First-principles data

Q: What does ωB97M-V/C-PCM//B3LYP-D4 give for aqueous scission of the Si-Si bond in Si(OH)$_{2}$-Si by water, assisted by H$_{3}$PO$_{4}$, on the edge of a 10-atom silicon cage terminated with H, a cluster model of Si (100) (3 further explicit waters, etchant at 1 mol/L, associative path) (remark: this method missed its lab check)?
A: The Gibbs energy barrier at 25 °C (largest rise from the reactants or any minimum reached first) is 92.5 kJ/mol and the log10 of the Eyring rate per bond in s⁻¹ (25 °C, 1 mol/L of etchant) is -3.4.

Q: What does ωB97M-V/C-PCM//B3LYP-D4 give for the aqueous cleavage of the Si-C bond of SiF3-CH2Cl (a cluster model of a low-k film, as made or after a plasma) by OH⁻ (3 further explicit waters, etchant at 1 mol/L, associative path) (remark: this method missed its lab check)?
A: The Gibbs energy barrier at 25 °C (largest rise from the reactants or any minimum reached first) is 119.6 kJ/mol and the log10 of the Eyring rate per bond in s⁻¹ (25 °C, 1 mol/L of etchant) is -8.2.

Task: estimate the r²SCAN-D4/SMD//B3LYP-D4 result for the oxidative attack of H$_{2}$O$_{2}$ on the Ga–P bond of the Ga(OH)$_{2}$(H$_{2}$O)–PH$_{2}$ cluster model of GaP in water (6 further explicit waters, etchant at 1 mol/L, multistep oxidation) (remark: this method missed its lab check; the metal has fewer neighbors than in many solids, so may react far more easily than its film; the metal may hold too few waters; ωB97M-V's barriers on metals are below measured ones).
Answer: Gibbs energy barrier at 25 °C (largest rise from the reactants or any minimum reached first) 58.0 kJ/mol and log10 of the Eyring rate per bond in s⁻¹ (25 °C, 1 mol/L of etchant) 2.6

Q: What does r²SCAN-D4/SMD//B3LYP-D4 give for the aqueous cleavage of the Si-O bond of Si(CH3)(OH)2-OSi(OH)3 (a cluster model of a low-k organosilicate) by two HF (3 further explicit waters, etchant at 1 mol/L, its parts already together, associative path) (remark: this method missed its lab check)?
A: The Gibbs energy barrier at 25 °C (largest rise from the reactants or any minimum reached first) is 62.9 kJ/mol and the log10 of the Eyring rate per bond in s⁻¹ (25 °C, 1 mol/L of preassociated etchant) is 1.8.

Q: What does ωB97M-V/SMD//B3LYP-D4 give for the aqueous cleavage of the Ge-Cl bond of Ge(OH)3-Cl by HCl (3 further explicit waters, etchant at 1 mol/L, its parts already together, associative path) (remark: this method missed its lab check)?
A: The Gibbs energy barrier at 25 °C (largest rise from the reactants or any minimum reached first) is 25.1 kJ/mol and the log10 of the Eyring rate per bond in s⁻¹ (25 °C, 1 mol/L of preassociated etchant) is 8.4.

Task: estimate the r²SCAN-D4/SMD//B3LYP-D4 result for HCl attack on a GaCl$_{2}$(H$_{2}$O)-NH$_{2}$ cluster representing GaN with Ga–N bond rupture in aqueous medium (3 further explicit waters, etchant at 1 mol/L, its parts already together, a path on which the metal first binds the new group) (remark: this method missed its lab check; the metal has fewer neighbors than in many solids, so may react far more easily than its film; the metal may hold too few waters; ωB97M-V's barriers on metals are below measured ones).
Answer: Gibbs energy barrier at 25 °C (largest rise from the reactants or any minimum reached first) 39.6 kJ/mol and log10 of the Eyring rate per bond in s⁻¹ (25 °C, 1 mol/L of preassociated etchant) 5.9

Q: What does ωB97M-V/C-PCM//B3LYP-D4 give for the oxidation by aqueous H$_{2}$O$_{2}$ plus F⁻ anion of the Si-Si back bond of SiF$_{2}$-Si on an edge of an H-capped Si10 cluster ((100) model) (3 further explicit waters, etchant at 1 mol/L, its parts already together, an alternative to the lowest path found, multistep oxidation) (remark: this method missed its lab check; the vibrations don't confirm a saddle)?
A: The Gibbs energy barrier at 25 °C (largest rise from the reactants or any minimum reached first) is 71.4 kJ/mol.

Task: estimate the PBE0-D3(BJ)/SMD//B3LYP-D4 result for the aqueous reaction Si(NH$_{2}$)$_{2}$(OH)-NHSiH$_{3}$ + OH⁻ (Si–N scission, SiN_x cluster model) (6 further explicit waters, etchant at 1 mol/L, associative path) (remark: this method missed its lab check; ωB97M-V's Si-N barriers are far below those from measured etch rates).
Answer: Gibbs energy barrier at 25 °C (largest rise from the reactants or any minimum reached first) 61.3 kJ/mol and log10 of the Eyring rate per bond in s⁻¹ (25 °C, 1 mol/L of etchant) 2.0